DFT results

| crystal | symmetry | case | theory | result |
|---|---|---|---|---|
| NdCoSi₂ | #63 | - | a learned potential, on slabs that it relaxed and DFT didn't | weighted surface energy ⟨γ⟩ from the Wulff construction (slabs optimised with an ML potential, not with DFT) 1.68 J/m²; percentage area of the dominant form in the equilibrium habit, from slabs optimised with a machine-learned interatomic potential and not DFT 39 %; flatness of the equilibrium crystal shape from slabs relaxed with a machine-learning potential rather than DFT 1.01; elongation of the equilibrium crystal shape from slabs relaxed with a machine-learned potential rather than DFT 1.05; sphericity Ψ of the Wulff construction from slabs optimized with a machine-learned interatomic potential and not with DFT 0.96 |
| La₂O₂Te | #139 | - | a learned potential, on slabs that it relaxed and DFT didn't | weighted surface energy ⟨γ⟩ from the Wulff construction (slabs optimised with an ML potential, not with DFT) 0.90 J/m²; percentage area of the dominant form in the equilibrium habit, from slabs optimised with a machine-learned interatomic potential and not DFT 66 %; flatness of the equilibrium crystal shape from slabs relaxed with a machine-learning potential rather than DFT 1.35; elongation of the equilibrium crystal shape from slabs relaxed with a machine-learned potential rather than DFT 1; sphericity Ψ of the Wulff construction from slabs optimized with a machine-learned interatomic potential and not with DFT 0.89 |
| Sc2C | R-3m | - | a learned potential, on slabs that it relaxed and DFT didn't | weighted surface energy ⟨γ⟩ from the Wulff construction (slabs optimised with an ML potential, not with DFT) 1.41 J/m²; percentage area of the dominant form in the equilibrium habit, from slabs optimised with a machine-learned interatomic potential and not DFT 76 %; flatness of the equilibrium crystal shape from slabs relaxed with a machine-learning potential rather than DFT 1.28; elongation of the equilibrium crystal shape from slabs relaxed with a machine-learned potential rather than DFT 1; sphericity Ψ of the Wulff construction from slabs optimized with a machine-learned interatomic potential and not with DFT 0.85 |
| orthorhombic CuGeO₃ | #51 | - | a learned potential, on slabs that it relaxed and DFT didn't | weighted surface energy ⟨γ⟩ from the Wulff construction (slabs optimised with an ML potential, not with DFT) 0.57 J/m²; percentage area of the dominant form in the equilibrium habit, from slabs optimised with a machine-learned interatomic potential and not DFT 52 %; flatness of the equilibrium crystal shape from slabs relaxed with a machine-learning potential rather than DFT 2.58; elongation of the equilibrium crystal shape from slabs relaxed with a machine-learned potential rather than DFT 1.89; sphericity Ψ of the Wulff construction from slabs optimized with a machine-learned interatomic potential and not with DFT 0.68 |
| Rb₂Mg₇Te₈ | #115 | - | a learned potential, on slabs that it relaxed and DFT didn't | weighted surface energy ⟨γ⟩ from the Wulff construction (slabs optimised with an ML potential, not with DFT) 0.30 J/m²; percentage area of the dominant form in the equilibrium habit, from slabs optimised with a machine-learned interatomic potential and not DFT 55 %; flatness of the equilibrium crystal shape from slabs relaxed with a machine-learning potential rather than DFT 2.55; elongation of the equilibrium crystal shape from slabs relaxed with a machine-learned potential rather than DFT 1; sphericity Ψ of the Wulff construction from slabs optimized with a machine-learned interatomic potential and not with DFT 0.76 |
| SrCu2(BO3)2 | I-42m | - | a learned potential, on slabs that it relaxed and DFT didn't | weighted surface energy ⟨γ⟩ from the Wulff construction (slabs optimised with an ML potential, not with DFT) 0.68 J/m²; percentage area of the dominant form in the equilibrium habit, from slabs optimised with a machine-learned interatomic potential and not DFT 87 %; flatness of the equilibrium crystal shape from slabs relaxed with a machine-learning potential rather than DFT 1.9; elongation of the equilibrium crystal shape from slabs relaxed with a machine-learned potential rather than DFT 1; sphericity Ψ of the Wulff construction from slabs optimized with a machine-learned interatomic potential and not with DFT 0.81 |
| Cr₂ZrTe₄ | #11 | - | a learned potential, on slabs that it relaxed and DFT didn't | weighted surface energy ⟨γ⟩ from the Wulff construction (slabs optimised with an ML potential, not with DFT) 0.63 J/m²; percentage area of the dominant form in the equilibrium habit, from slabs optimised with a machine-learned interatomic potential and not DFT 34 %; flatness of the equilibrium crystal shape from slabs relaxed with a machine-learning potential rather than DFT 1.32; elongation of the equilibrium crystal shape from slabs relaxed with a machine-learned potential rather than DFT 1.07; sphericity Ψ of the Wulff construction from slabs optimized with a machine-learned interatomic potential and not with DFT 0.88 |
| RuO₂ | #87 | - | a learned potential, on slabs that it relaxed and DFT didn't | weighted surface energy ⟨γ⟩ from the Wulff construction (slabs optimised with an ML potential, not with DFT) 1.16 J/m²; percentage area of the dominant form in the equilibrium habit, from slabs optimised with a machine-learned interatomic potential and not DFT 32 %; flatness of the equilibrium crystal shape from slabs relaxed with a machine-learning potential rather than DFT 1; elongation of the equilibrium crystal shape from slabs relaxed with a machine-learned potential rather than DFT 1.37; sphericity Ψ of the Wulff construction from slabs optimized with a machine-learned interatomic potential and not with DFT 0.93 |
| LiIr₂Ge | #225 | - | a learned potential, on slabs that it relaxed and DFT didn't | weighted surface energy ⟨γ⟩ from the Wulff construction (slabs optimised with an ML potential, not with DFT) 2.35 J/m²; percentage area of the dominant form in the equilibrium habit, from slabs optimised with a machine-learned interatomic potential and not DFT 46 %; flatness of the equilibrium crystal shape from slabs relaxed with a machine-learning potential rather than DFT 1; elongation of the equilibrium crystal shape from slabs relaxed with a machine-learned potential rather than DFT 1; sphericity Ψ of the Wulff construction from slabs optimized with a machine-learned interatomic potential and not with DFT 0.97 |
| V5B2HSe | I4/mcm | face: (0 0 1) | a learned potential, on slabs that it relaxed and DFT didn't | weighted surface energy ⟨γ⟩ from the Wulff construction (slabs optimised with an ML potential, not with DFT) 2.56 J/m²; percentage area of the dominant form in the equilibrium habit, from slabs optimised with a machine-learned interatomic potential and not DFT 27 %; flatness of the equilibrium crystal shape from slabs relaxed with a machine-learning potential rather than DFT 1.29; elongation of the equilibrium crystal shape from slabs relaxed with a machine-learned potential rather than DFT 1; sphericity Ψ of the Wulff construction from slabs optimized with a machine-learned interatomic potential and not with DFT 0.95; proportion of the equilibrium habit covered by {001} faces, based on MLP-relaxed slabs without DFT re-relaxation 26 % |
| RbBeP | #129 | - | a learned potential, on slabs that it relaxed and DFT didn't | weighted surface energy ⟨γ⟩ from the Wulff construction (slabs optimised with an ML potential, not with DFT) 0.16 J/m²; percentage area of the dominant form in the equilibrium habit, from slabs optimised with a machine-learned interatomic potential and not DFT 60 %; flatness of the equilibrium crystal shape from slabs relaxed with a machine-learning potential rather than DFT 3.74; elongation of the equilibrium crystal shape from slabs relaxed with a machine-learned potential rather than DFT 1; sphericity Ψ of the Wulff construction from slabs optimized with a machine-learned interatomic potential and not with DFT 0.70 |
| Fe₁₀Ga₄Te₃ | #176 | - | a learned potential, on slabs that it relaxed and DFT didn't | weighted surface energy ⟨γ⟩ from the Wulff construction (slabs optimised with an ML potential, not with DFT) 1.18 J/m²; percentage area of the dominant form in the equilibrium habit, from slabs optimised with a machine-learned interatomic potential and not DFT 53 %; flatness of the equilibrium crystal shape from slabs relaxed with a machine-learning potential rather than DFT 1; elongation of the equilibrium crystal shape from slabs relaxed with a machine-learned potential rather than DFT 1.25; sphericity Ψ of the Wulff construction from slabs optimized with a machine-learned interatomic potential and not with DFT 0.94 |
| Ca₆Sn₂O | #225 | face: (1 0 0) | a learned potential, on slabs that it relaxed and DFT didn't | weighted surface energy ⟨γ⟩ from the Wulff construction (slabs optimised with an ML potential, not with DFT) 0.82 J/m²; percentage area of the dominant form in the equilibrium habit, from slabs optimised with a machine-learned interatomic potential and not DFT 76 %; flatness of the equilibrium crystal shape from slabs relaxed with a machine-learning potential rather than DFT 1; elongation of the equilibrium crystal shape from slabs relaxed with a machine-learned potential rather than DFT 1; sphericity Ψ of the Wulff construction from slabs optimized with a machine-learned interatomic potential and not with DFT 0.94; proportion of the equilibrium habit covered by {100} faces, based on MLP-relaxed slabs without DFT re-relaxation 3 % |
| Fe₅Sn₂B | #140 | - | a learned potential, on slabs that it relaxed and DFT didn't | weighted surface energy ⟨γ⟩ from the Wulff construction (slabs optimised with an ML potential, not with DFT) 1.32 J/m²; percentage area of the dominant form in the equilibrium habit, from slabs optimised with a machine-learned interatomic potential and not DFT 41 %; flatness of the equilibrium crystal shape from slabs relaxed with a machine-learning potential rather than DFT 1.06; elongation of the equilibrium crystal shape from slabs relaxed with a machine-learned potential rather than DFT 1; sphericity Ψ of the Wulff construction from slabs optimized with a machine-learned interatomic potential and not with DFT 0.97 |
| W₇Fe₁₂Ga₆ | #166 | - | a learned potential, on slabs that it relaxed and DFT didn't | weighted surface energy ⟨γ⟩ from the Wulff construction (slabs optimised with an ML potential, not with DFT) 2.18 J/m²; percentage area of the dominant form in the equilibrium habit, from slabs optimised with a machine-learned interatomic potential and not DFT 56 %; flatness of the equilibrium crystal shape from slabs relaxed with a machine-learning potential rather than DFT 1; elongation of the equilibrium crystal shape from slabs relaxed with a machine-learned potential rather than DFT 1.25; sphericity Ψ of the Wulff construction from slabs optimized with a machine-learned interatomic potential and not with DFT 0.93 |
| cotunnite-type CaF₂ | - | - | a learned potential, on slabs that it relaxed and DFT didn't | weighted surface energy ⟨γ⟩ from the Wulff construction (slabs optimised with an ML potential, not with DFT) 0.74 J/m²; percentage area of the dominant form in the equilibrium habit, from slabs optimised with a machine-learned interatomic potential and not DFT 25 %; flatness of the equilibrium crystal shape from slabs relaxed with a machine-learning potential rather than DFT 1.04; elongation of the equilibrium crystal shape from slabs relaxed with a machine-learned potential rather than DFT 1.09; sphericity Ψ of the Wulff construction from slabs optimized with a machine-learned interatomic potential and not with DFT 0.95 |
| Ca₄HfC₉ | #229 | - | a learned potential, on slabs that it relaxed and DFT didn't | weighted surface energy ⟨γ⟩ from the Wulff construction (slabs optimised with an ML potential, not with DFT) 1.59 J/m²; percentage area of the dominant form in the equilibrium habit, from slabs optimised with a machine-learned interatomic potential and not DFT 61 %; flatness of the equilibrium crystal shape from slabs relaxed with a machine-learning potential rather than DFT 1; elongation of the equilibrium crystal shape from slabs relaxed with a machine-learned potential rather than DFT 1; sphericity Ψ of the Wulff construction from slabs optimized with a machine-learned interatomic potential and not with DFT 0.98 |
| La₂BiTaO₇ | #20 | - | a learned potential, on slabs that it relaxed and DFT didn't | weighted surface energy ⟨γ⟩ from the Wulff construction (slabs optimised with an ML potential, not with DFT) 0.96 J/m²; percentage area of the dominant form in the equilibrium habit, from slabs optimised with a machine-learned interatomic potential and not DFT 40 %; flatness of the equilibrium crystal shape from slabs relaxed with a machine-learning potential rather than DFT 1.01; elongation of the equilibrium crystal shape from slabs relaxed with a machine-learned potential rather than DFT 1.19; sphericity Ψ of the Wulff construction from slabs optimized with a machine-learned interatomic potential and not with DFT 0.89 |
| Gd₂Fe₂I | #194 | face: (0 0 1) | a learned potential, on slabs that it relaxed and DFT didn't | weighted surface energy ⟨γ⟩ from the Wulff construction (slabs optimised with an ML potential, not with DFT) 0.89 J/m²; percentage area of the dominant form in the equilibrium habit, from slabs optimised with a machine-learned interatomic potential and not DFT 50 %; flatness of the equilibrium crystal shape from slabs relaxed with a machine-learning potential rather than DFT 2.24; elongation of the equilibrium crystal shape from slabs relaxed with a machine-learned potential rather than DFT 1; sphericity Ψ of the Wulff construction from slabs optimized with a machine-learned interatomic potential and not with DFT 0.83; proportion of the equilibrium habit covered by {001} faces, based on MLP-relaxed slabs without DFT re-relaxation 50 % |
| CaCu₃O₄ | #223 | - | a learned potential, on slabs that it relaxed and DFT didn't | weighted surface energy ⟨γ⟩ from the Wulff construction (slabs optimised with an ML potential, not with DFT) 1.38 J/m²; percentage area of the dominant form in the equilibrium habit, from slabs optimised with a machine-learned interatomic potential and not DFT 95 %; flatness of the equilibrium crystal shape from slabs relaxed with a machine-learning potential rather than DFT 1; elongation of the equilibrium crystal shape from slabs relaxed with a machine-learned potential rather than DFT 1; sphericity Ψ of the Wulff construction from slabs optimized with a machine-learned interatomic potential and not with DFT 0.95 |
| Rb₂LiNbTe₄ | #70 | - | a learned potential, on slabs that it relaxed and DFT didn't | weighted surface energy ⟨γ⟩ from the Wulff construction (slabs optimised with an ML potential, not with DFT) 0.21 J/m²; percentage area of the dominant form in the equilibrium habit, from slabs optimised with a machine-learned interatomic potential and not DFT 42 %; flatness of the equilibrium crystal shape from slabs relaxed with a machine-learning potential rather than DFT 1.1; elongation of the equilibrium crystal shape from slabs relaxed with a machine-learned potential rather than DFT 1.72; sphericity Ψ of the Wulff construction from slabs optimized with a machine-learned interatomic potential and not with DFT 0.86 |
| CaHgSn₂P₂ | #164 | face: (0 0 1) | a learned potential, on slabs that it relaxed and DFT didn't | weighted surface energy ⟨γ⟩ from the Wulff construction (slabs optimised with an ML potential, not with DFT) 0.40 J/m²; percentage area of the dominant form in the equilibrium habit, from slabs optimised with a machine-learned interatomic potential and not DFT 38 %; flatness of the equilibrium crystal shape from slabs relaxed with a machine-learning potential rather than DFT 1.67; elongation of the equilibrium crystal shape from slabs relaxed with a machine-learned potential rather than DFT 1; sphericity Ψ of the Wulff construction from slabs optimized with a machine-learned interatomic potential and not with DFT 0.84; proportion of the equilibrium habit covered by {001} faces, based on MLP-relaxed slabs without DFT re-relaxation 35 % |
| Ru3Ga2As5 | I-43m | - | a learned potential, on slabs that it relaxed and DFT didn't | weighted surface energy ⟨γ⟩ from the Wulff construction (slabs optimised with an ML potential, not with DFT) 1.45 J/m²; percentage area of the dominant form in the equilibrium habit, from slabs optimised with a machine-learned interatomic potential and not DFT 81 %; flatness of the equilibrium crystal shape from slabs relaxed with a machine-learning potential rather than DFT 1; elongation of the equilibrium crystal shape from slabs relaxed with a machine-learned potential rather than DFT 1; sphericity Ψ of the Wulff construction from slabs optimized with a machine-learned interatomic potential and not with DFT 0.97 |
| SnTe₄ | #88 | - | a learned potential, on slabs that it relaxed and DFT didn't | weighted surface energy ⟨γ⟩ from the Wulff construction (slabs optimised with an ML potential, not with DFT) 0.26 J/m²; percentage area of the dominant form in the equilibrium habit, from slabs optimised with a machine-learned interatomic potential and not DFT 28 %; flatness of the equilibrium crystal shape from slabs relaxed with a machine-learning potential rather than DFT 1; elongation of the equilibrium crystal shape from slabs relaxed with a machine-learned potential rather than DFT 1.48; sphericity Ψ of the Wulff construction from slabs optimized with a machine-learned interatomic potential and not with DFT 0.92 |